Computed values

[r2SCAN meta-GGA] magnesium aluminum oxide MgAl₂O₄ [I4₁/amd], (2 1 1) surface plane (remark: may be polar): surface energy = 2.00 J/m² [experiment: MgAl2O4 (spinel, Fd-3m): mean surface energy = 1.8 J/m² (surface enthalpy, average over faces, derived indirectly, oxide melt solution calorimetry)]
[r2SCAN meta-GGA] KSr₂NClF [P3m1], (011̄2) surface plane: surface energy = 0.37 J/m²
[r2SCAN meta-GGA] hcp Cu, (0001) surface plane: surface energy = 1.57 J/m² [experiment: Cu (Fm-3m): mean surface energy = 1.725 J/m² (crystal-vapor)]
[r2SCAN meta-GGA] hafnium gallium aluminum germanide HfGaAlGe [I4̄m2], (0 0 1) surface plane: surface energy = 0.93 J/m²
[r²SCAN+rVV10] CuZnBeGaS₄ [P222₁], (1 2 0) surface plane, another termination: surface energy = 0.75 J/m²
[r2SCAN meta-GGA] tungsten osmium silicide WOsSi [F4̄3m], (1 1 1) surface plane: surface energy = 2.53 J/m²
[r2SCAN meta-GGA] intermetallic ZrSn₂ [Fddd], (1 1 1) surface plane: surface energy = 1.08 J/m²
[r2SCAN meta-GGA] AgMg₂₆Se₂₆At [Cm], (3 1 1̄) surface plane: surface energy = 0.51 J/m²
[r2SCAN meta-GGA] lanthanum tungsten oxide La₂W₃O₁₂ [C2/c], (0 2 3) surface plane: surface energy = 0.62 J/m²
[r2SCAN meta-GGA] Lu6Pt7Cu [R-3], (4-3-11) surface: surface energy = 1.35 J/m²
[r2SCAN meta-GGA] intermetallic Ti₂MoFe [Fm3̄m], (3 1 1) surface plane: surface energy = 2.34 J/m²
[r2SCAN meta-GGA] orthorhombic SmAlO₃, (1 2 1) surface plane: surface energy = 1.63 J/m²
[r2SCAN meta-GGA] La₂MgSiO₆ [R3̄], (112̄0) surface plane (remark: may be polar): surface energy = 2.61 J/m²
[r²SCAN+rVV10] Hf2ON2 [P1], (111) surface: surface energy = 1.75 J/m²
[r2SCAN meta-GGA] Bi2Sn2O7 [Cc], (11-1) surface (remark: may be polar): surface energy = 1.18 J/m²
[r²SCAN+rVV10] potassium mercury cadmium telluride K₈Hg₃CdTe₄ [Pm3̄m], (2 1 1) surface plane: surface energy = 0.37 J/m²
[r2SCAN meta-GGA] Ca₃Hf₅C₅O₃ [P4/mmm], (0 0 1) surface plane: surface energy = 0.64 J/m²
[r2SCAN meta-GGA] ε-FeSi, (2 0 1) surface plane: surface energy = 2.25 J/m²
[r2SCAN meta-GGA] HoScOs4 [P63mc], (10-12) surface: surface energy = 2.36 J/m²
[DFT (PBEsol)] intermetallic CaNi₄Al [Cmmm], (2 0 1) surface plane, without spin polarization: surface energy = 1.82 J/m²
[r2SCAN meta-GGA] KBa₂CuB₁₂Se₂ [C222₁], (1 0 0) surface plane (remark: may be polar): surface energy = 0.75 J/m²
[r2SCAN meta-GGA] Mg₆Sn₁₀IrSbO₃₀ [Cm], (0 0 1) surface plane: surface energy = 1.16 J/m²
[r2SCAN meta-GGA] V7Ir [I4/mmm], (211) surface: surface energy = 3.22 J/m²
[r2SCAN meta-GGA] scandium zirconium copper arsenide ScZrCu₂As₃ [P2₁/m], (1 1 3̄) surface plane: surface energy = 0.71 J/m²